Calculated properties

Crystal	System	Method	Remark	Result
Si replacing Co at the coincidence heterointerface of CoSi(001) in the B20 structure and the Ti-terminated (111) face of TiN	antisite on an Co site, 1.0 Å from the interface, 1.15 nm²/antisite, 6:15 matched surface cells, rotated 0°, TiN strained by 1.5%/-2.4%	r²SCAN	not checked against measurements; an idealized interface, with no sites tried inside the TiN; r2SCAN probably overstates its magnetism; the host has moments that may be an artifact; the interface was relaxed in a higher electronic state	ΔE_seg from a substitutional site in bulk CoSi (negative = attractive) -1.69 eV
Si replacing Co at the coincidence-site interface joining the (001) face of B20 CoSi to the (110) face of body-centred cubic Ta	antisite coverage of one per 1.15 nm², surface unit cells matched 6:15, relative rotation 1°, 2.7% and -3.2% strain on Ta	RPBE	not checked against measurements; an idealized interface, with no sites tried inside the Ta; the interface was relaxed in a higher electronic state	min E_seg vs. substitutional solute in bulk CoSi (E_seg < 0: segregation favored) -1.86 eV
Cu substituting for Si at the coincidence interface of B20 CoSi(001) with Ta-terminated WC-type TaN(0001)	Si replaced by a solute atom 1.1 Å from the interface, coverage one solute per 1.54 nm², 8 and 21 surface cells matched, relative rotation 0°, TaN strained -0.5% and -1.5%	r²SCAN	not checked against measurements; an idealized interface, with no sites tried inside the TaN; r2SCAN probably overstates its magnetism; the host has moments that may be an artifact; the interface was relaxed in a higher electronic state	ΔE_seg from a substitutional site in bulk CoSi (negative = attractive) -0.59 eV
Cu substituting for Si at the coincidence interface of B20 CoSi(001) with O-terminated α-quartz SiO2(0001)	one solute atom per 1.54 nm², matched at 8:7 surface cells, rotated by 0°, SiO2 strained by 2.9% and 1.8%	r²SCAN	not checked against measurements; an idealized interface, with no sites tried inside the SiO2; the partner has distorted; r2SCAN probably overstates its magnetism; the host has moments that may be an artifact; the interface was relaxed in a higher electronic state	min E_seg vs. substitutional solute in bulk CoSi (E_seg < 0: segregation favored) -0.96 eV
substitutional Si_Co at the coincidence boundary between B20 CoSi (001) and Ti (0001)	substituting for Co 1.1 Å from the interface plane, one antisite atom per 1.15 nm², matched at 6:15 surface cells, rotated by 0°, Ti strained by 3.4% and -0.5%	r²SCAN	not checked against measurements; an idealized interface, with no sites tried inside the Ti; the partner has distorted; r2SCAN probably overstates its magnetism; a lower, rearranged form isn't counted; may not be fully relaxed; the host has moments that may be an artifact; the interface was relaxed in a higher electronic state	ΔE_seg from a substitutional site in bulk CoSi (negative = attractive) -1.53 eV